Relaxed structures from a DFT study of iPrOH adsorbed on bare Al(111)

They can include metastable forms and reference structures, such as a clean host or a free molecule. Learned potentials proposed many of the starting structures, and made any amorphous part.

A slab (Al64C3H8O), relaxed in r2SCAN+rVV10 with the first 32 atoms held:
76
Lattice="11.281 0 0 -5.6405 9.7697 0 0 0 28" pbc="T T F"
Al 0 1.628 5
Al 2.82 1.628 5
Al 5.641 1.628 5
Al 8.461 1.628 5
Al -1.41 4.071 5
Al 1.41 4.071 5
Al 4.23 4.071 5
Al 7.051 4.071 5
Al -2.82 6.513 5
Al 0 6.513 5
Al 2.82 6.513 5
Al 5.641 6.513 5
Al -4.23 8.956 5
Al -1.41 8.956 5
Al 1.41 8.956 5
Al 4.23 8.956 5
Al 1.41 0.814 7.303
Al 4.23 0.814 7.303
Al 7.051 0.814 7.303
Al 9.871 0.814 7.303
Al 0 3.257 7.303
Al 2.82 3.257 7.303
Al 5.641 3.257 7.303
Al 8.461 3.257 7.303
Al -1.41 5.699 7.303
Al 1.41 5.699 7.303
Al 4.23 5.699 7.303
Al 7.051 5.699 7.303
Al -2.82 8.141 7.303
Al 0 8.141 7.303
Al 2.82 8.141 7.303
Al 5.641 8.141 7.303
Al 2.803 0.007 9.624
Al 5.624 0.015 9.613
Al 8.456 0.003 9.619
Al 11.275 0.004 9.635
Al 1.396 2.449 9.631
Al 9.867 2.445 9.619
Al 4.213 2.451 9.624
Al 7.036 2.451 9.618
Al -0.005 4.912 9.636
Al 2.812 4.889 9.631
Al 5.624 4.895 9.624
Al 8.44 4.891 9.611
Al -1.408 7.327 9.626
Al 1.384 7.319 9.634
Al 4.218 7.336 9.628
Al 7.035 7.34 9.622
Al 8.448 1.637 11.941
Al -1.435 4.071 11.905
Al -2.845 6.514 11.916
Al 2.814 6.518 11.944
Al -1.422 8.975 11.925
Al 1.397 8.979 11.909
Al -0.012 1.632 11.968
Al 2.806 1.637 11.963
Al 5.623 1.644 11.951
Al 1.403 4.072 11.952
Al 4.22 4.076 11.959
Al 7.029 4.078 11.951
Al 5.625 6.521 11.962
Al -4.246 8.964 11.966
Al 4.221 8.963 11.966
Al -0.027 6.53 12.173
O 0.097 6.494 14.171
H 0.749 5.858 14.502
H -1.659 7.366 14.651
H -1.853 4.955 15.139
C -0.867 6.868 15.217
H 0.182 8.705 15.607
C -1.398 5.618 15.876
C -0.2 7.844 16.158
H -0.598 5.079 16.392
H -2.155 5.882 16.616
H 0.63 7.37 16.688
H -0.92 8.196 16.898

A slab (Al64C3H8O), relaxed in r2SCAN+rVV10 with the first 32 atoms held:
76
Lattice="11.281 0 0 -5.6405 9.7697 0 0 0 28" pbc="T T F"
Al 0 1.628 5
Al 2.82 1.628 5
Al 5.641 1.628 5
Al 8.461 1.628 5
Al -1.41 4.071 5
Al 1.41 4.071 5
Al 4.23 4.071 5
Al 7.051 4.071 5
Al -2.82 6.513 5
Al 0 6.513 5
Al 2.82 6.513 5
Al 5.641 6.513 5
Al -4.23 8.956 5
Al -1.41 8.956 5
Al 1.41 8.956 5
Al 4.23 8.956 5
Al 1.41 0.814 7.303
Al 4.23 0.814 7.303
Al 7.051 0.814 7.303
Al 9.871 0.814 7.303
Al 0 3.257 7.303
Al 2.82 3.257 7.303
Al 5.641 3.257 7.303
Al 8.461 3.257 7.303
Al -1.41 5.699 7.303
Al 1.41 5.699 7.303
Al 4.23 5.699 7.303
Al 7.051 5.699 7.303
Al -2.82 8.141 7.303
Al 0 8.141 7.303
Al 2.82 8.141 7.303
Al 5.641 8.141 7.303
Al 2.804 0.004 9.626
Al 5.621 0.015 9.615
Al 8.454 0.004 9.617
Al 11.273 0.003 9.633
Al 1.397 2.444 9.624
Al 4.216 2.449 9.626
Al 9.864 2.446 9.617
Al 7.036 2.451 9.622
Al -0.008 4.911 9.63
Al 2.816 4.885 9.618
Al 5.628 4.895 9.626
Al 8.44 4.895 9.622
Al -1.407 7.325 9.643
Al 1.385 7.321 9.619
Al 4.223 7.336 9.622
Al 7.04 7.338 9.628
Al 8.442 1.636 11.943
Al -1.439 4.072 11.911
Al 1.404 4.066 11.927
Al -2.848 6.518 11.947
Al 2.812 6.513 11.917
Al -1.431 8.976 11.935
Al 1.39 8.973 11.905
Al -0.017 1.631 11.96
Al 2.803 1.635 11.96
Al 5.621 1.642 11.959
Al 4.22 4.074 11.956
Al 7.028 4.078 11.961
Al 5.621 6.52 11.961
Al -4.255 8.965 11.967
Al 4.214 8.96 11.959
Al -0.001 6.519 12.17
O -0.103 6.435 14.168
H -1.012 6.432 14.504
H 1.748 7.09 14.639
C 0.85 6.84 15.212
H 0.138 8.874 15.21
H 1.463 4.803 15.524
C 0.321 8.065 15.92
C 1.113 5.654 16.11
H -0.61 7.839 16.447
H 0.207 5.364 16.648
H 1.048 8.41 16.657
H 1.879 5.909 16.845

A slab (Al64C3H8O), relaxed in r2SCAN+rVV10 with the first 32 atoms held:
76
Lattice="11.281 0 0 -5.6405 9.7697 0 0 0 28" pbc="T T F"
Al 0 1.628 5
Al 2.82 1.628 5
Al 5.641 1.628 5
Al 8.461 1.628 5
Al -1.41 4.071 5
Al 1.41 4.071 5
Al 4.23 4.071 5
Al 7.051 4.071 5
Al -2.82 6.513 5
Al 0 6.513 5
Al 2.82 6.513 5
Al 5.641 6.513 5
Al -4.23 8.956 5
Al -1.41 8.956 5
Al 1.41 8.956 5
Al 4.23 8.956 5
Al 1.41 0.814 7.303
Al 4.23 0.814 7.303
Al 7.051 0.814 7.303
Al 9.871 0.814 7.303
Al 0 3.257 7.303
Al 2.82 3.257 7.303
Al 5.641 3.257 7.303
Al 8.461 3.257 7.303
Al -1.41 5.699 7.303
Al 1.41 5.699 7.303
Al 4.23 5.699 7.303
Al 7.051 5.699 7.303
Al -2.82 8.141 7.303
Al 0 8.141 7.303
Al 2.82 8.141 7.303
Al 5.641 8.141 7.303
Al 5.631 0.01 9.624
Al 8.448 0.013 9.627
Al 4.224 2.449 9.616
Al 7.041 2.447 9.632
Al 9.852 2.449 9.623
Al 1.39 2.46 9.611
Al -0.015 4.894 9.625
Al 2.806 4.896 9.622
Al 5.633 4.892 9.62
Al 8.446 4.89 9.625
Al -1.415 7.33 9.621
Al 1.397 7.339 9.626
Al 4.209 7.338 9.623
Al -4.239 7.355 9.632
Al -5.638 9.767 9.64
Al -2.845 9.765 9.62
Al -0.024 1.654 11.921
Al 2.798 1.652 11.898
Al 4.211 4.083 11.945
Al -2.829 6.515 11.932
Al 5.612 6.522 11.918
Al -1.421 8.96 11.928
Al 4.198 8.963 11.943
Al 5.622 1.637 11.959
Al 8.434 1.642 11.965
Al -1.43 4.081 11.96
Al 1.389 4.089 11.957
Al 7.032 4.077 11.96
Al -0.012 6.52 11.957
Al 2.796 6.524 11.961
Al 1.389 8.966 11.961
Al -4.235 8.974 12.175
O -4.338 8.899 14.179
H 6.042 8.736 14.497
H 2.953 0.202 14.636
H 0.989 1.628 15.081
C -3.525 9.564 15.21
H -2.495 7.73 15.655
C 1.315 0.911 15.837
C -3.035 8.517 16.182
H 0.435 0.517 16.355
H 1.927 1.438 16.571
H -3.871 8.068 16.725
H -2.362 8.974 16.91

A slab (Al64C3H8O), relaxed in r2SCAN+rVV10 with the first 32 atoms held:
76
Lattice="11.281 0 0 -5.6405 9.7697 0 0 0 28" pbc="T T F"
Al 0 1.628 5
Al 2.82 1.628 5
Al 5.641 1.628 5
Al 8.461 1.628 5
Al -1.41 4.071 5
Al 1.41 4.071 5
Al 4.23 4.071 5
Al 7.051 4.071 5
Al -2.82 6.513 5
Al 0 6.513 5
Al 2.82 6.513 5
Al 5.641 6.513 5
Al -4.23 8.956 5
Al -1.41 8.956 5
Al 1.41 8.956 5
Al 4.23 8.956 5
Al 1.41 0.814 7.303
Al 4.23 0.814 7.303
Al 7.051 0.814 7.303
Al 9.871 0.814 7.303
Al 0 3.257 7.303
Al 2.82 3.257 7.303
Al 5.641 3.257 7.303
Al 8.461 3.257 7.303
Al -1.41 5.699 7.303
Al 1.41 5.699 7.303
Al 4.23 5.699 7.303
Al 7.051 5.699 7.303
Al -2.82 8.141 7.303
Al 0 8.141 7.303
Al 2.82 8.141 7.303
Al 5.641 8.141 7.303
Al 2.801 0.017 9.612
Al 5.635 0.006 9.616
Al 8.452 0.004 9.632
Al 11.263 0.006 9.624
Al 7.044 2.449 9.619
Al 9.857 2.446 9.624
Al 1.396 2.45 9.625
Al 4.216 2.453 9.622
Al -2.828 4.912 9.631
Al -0.004 4.887 9.62
Al 2.808 4.896 9.625
Al 5.62 4.895 9.623
Al -4.228 7.325 9.64
Al -1.435 7.322 9.619
Al 1.401 7.337 9.624
Al 4.218 7.339 9.627
Al 5.622 1.639 11.944
Al -1.416 4.069 11.93
Al 7.023 4.078 11.916
Al -0.009 6.515 11.924
Al 5.611 6.52 11.945
Al -4.253 8.979 11.924
Al -1.431 8.978 11.899
Al -0.018 1.637 11.959
Al 2.8 1.645 11.957
Al 8.444 1.633 11.96
Al 1.4 4.076 11.956
Al 4.208 4.081 11.961
Al 2.8 6.522 11.961
Al 1.393 8.963 11.959
Al 4.205 8.967 11.966
Al -2.822 6.528 12.171
O -2.919 6.445 14.173
H 7.458 6.319 14.498
H -1.208 7.417 14.629
H -3.089 8.953 15.076
C -2.067 7.059 15.204
H -1.143 5.169 15.647
C -2.8 8.221 15.832
C -1.638 5.985 16.175
H -3.698 7.878 16.355
H -2.156 8.714 16.562
H -2.499 5.583 16.716
H -0.942 6.401 16.905

A slab (Al64C3H8O), relaxed in rev-vdW-DF2 with the first 32 atoms held:
76
Lattice="11.4311 0 0 -5.7155 9.8996 0 0 0 28.3724" pbc="T T F"
Al 0 1.65 5.066
Al 2.857 1.65 5.066
Al 5.716 1.65 5.066
Al 8.573 1.65 5.066
Al -1.429 4.125 5.066
Al 1.429 4.125 5.066
Al 4.286 4.125 5.066
Al 7.145 4.125 5.066
Al -2.857 6.6 5.066
Al 0 6.6 5.066
Al 2.857 6.6 5.066
Al 5.716 6.6 5.066
Al -4.286 9.075 5.066
Al -1.429 9.075 5.066
Al 1.429 9.075 5.066
Al 4.286 9.075 5.066
Al 1.429 0.825 7.4
Al 4.286 0.825 7.4
Al 7.145 0.825 7.4
Al 10.002 0.825 7.4
Al 0 3.3 7.4
Al 2.858 3.3 7.4
Al 5.716 3.3 7.4
Al 8.573 3.3 7.4
Al -1.429 5.775 7.4
Al 1.429 5.775 7.4
Al 4.286 5.775 7.4
Al 7.145 5.775 7.4
Al -2.857 8.249 7.4
Al 0 8.249 7.4
Al 2.858 8.249 7.4
Al 5.716 8.249 7.4
Al 5.72 0.002 9.743
Al -1.411 2.463 9.749
Al 7.149 2.472 9.746
Al 8.573 4.942 9.737
Al -1.407 7.413 9.742
Al 1.434 2.47 9.767
Al 4.288 2.472 9.754
Al 2.871 4.94 9.769
Al 5.718 4.949 9.754
Al 0.019 4.967 9.762
Al -4.285 7.427 9.75
Al 1.422 7.402 9.761
Al 4.294 7.422 9.761
Al -5.702 9.892 9.77
Al -2.856 9.896 9.755
Al 2.875 9.89 9.751
Al 2.884 1.633 12.138
Al 5.736 1.642 12.116
Al 8.598 1.635 12.116
Al -1.414 4.104 12.063
Al 1.459 4.102 12.137
Al 4.313 4.108 12.133
Al 7.161 4.11 12.114
Al -2.839 6.578 12.069
Al 2.885 6.582 12.124
Al 5.739 6.584 12.135
Al -4.26 9.057 12.143
Al -1.401 9.065 12.089
Al 1.452 9.072 12.078
Al 4.315 9.058 12.146
Al 0.027 1.629 12.15
Al 0.01 6.593 12.338
O 0.143 6.556 14.369
H 0.796 5.892 14.681
H -1.716 7.255 14.798
H -1.711 4.809 15.227
C -0.897 6.812 15.389
H -0.031 8.737 15.86
C -1.344 5.5 16.001
C -0.361 7.827 16.38
H -0.516 5.016 16.546
H -2.16 5.68 16.717
H 0.489 7.415 16.946
H -1.15 8.101 17.097

A slab (Al64C3H8O), relaxed in vdW-DF2 with the first 32 atoms held:
76
Lattice="11.5698 0 0 -5.7849 10.0198 0 0 0 28.7168" pbc="T T F"
Al 0 1.67 5.128
Al 2.892 1.67 5.128
Al 5.785 1.67 5.128
Al 8.678 1.67 5.128
Al -1.446 4.175 5.128
Al 1.446 4.175 5.128
Al 4.338 4.175 5.128
Al 7.231 4.175 5.128
Al -2.892 6.68 5.128
Al 0 6.68 5.128
Al 2.892 6.68 5.128
Al 5.785 6.68 5.128
Al -4.338 9.185 5.128
Al -1.446 9.185 5.128
Al 1.446 9.185 5.128
Al 4.338 9.185 5.128
Al 1.446 0.835 7.49
Al 4.338 0.835 7.49
Al 7.231 0.835 7.49
Al 10.124 0.835 7.49
Al 0 3.34 7.49
Al 2.892 3.34 7.49
Al 5.785 3.34 7.49
Al 8.678 3.34 7.49
Al -1.446 5.845 7.49
Al 1.446 5.845 7.49
Al 4.338 5.845 7.49
Al 7.231 5.845 7.49
Al -2.892 8.349 7.49
Al 0 8.349 7.49
Al 2.892 8.349 7.49
Al 5.785 8.349 7.49
Al -1.41 7.495 9.849
Al -1.413 2.484 9.872
Al 1.467 2.494 9.892
Al 4.352 2.494 9.875
Al 7.248 2.494 9.865
Al -2.876 4.995 9.857
Al 0.034 5.022 9.877
Al 2.92 4.991 9.898
Al 5.8 5.001 9.874
Al -4.322 7.51 9.87
Al 1.453 7.481 9.872
Al 4.362 7.503 9.884
Al -5.756 10.004 9.894
Al -2.879 10.009 9.873
Al 0.02 10.011 9.863
Al 2.927 10.002 9.873
Al -1.407 4.149 12.224
Al -2.838 6.649 12.222
Al -1.391 9.15 12.235
Al 1.49 9.163 12.232
Al 0.052 1.638 12.319
Al 2.942 1.637 12.301
Al 5.825 1.648 12.269
Al 8.722 1.645 12.278
Al 1.495 4.144 12.312
Al 4.384 4.148 12.296
Al 7.269 4.15 12.267
Al 2.943 6.653 12.29
Al 5.838 6.653 12.297
Al -4.282 9.153 12.302
Al 4.394 9.157 12.314
Al 0.043 6.657 12.579
O 0.152 6.618 14.679
H 0.768 5.95 15.039
H -1.504 7.704 15.168
H -2.023 5.319 15.626
C -0.795 7.105 15.743
H 0.477 8.801 16.186
C -1.504 5.912 16.381
C -0.022 7.99 16.718
H -0.792 5.268 16.906
H -2.24 6.265 17.108
H 0.73 7.41 17.261
H -0.709 8.424 17.449
